First-principles data

SiO2 on Si0.5Ge0.5(001) strained to Si, Ge atom (bonded to 1 H at 1.68 Å, 1 Si at 2.36 Å and 2 Ge at 2.38 to 2.41 Å; bonded to the added H; 7.5 Å into the Si0.5Ge0.5 from the interface) at interstitial H (charge +1; 8.3 Å into the Si0.5Ge0.5 from the interface) in a stack; HSE06 (remark: one small model of the interface; the alloy is an ordered stand-in); IAO atomic charge of germanium in the electronic ground state 0.18 e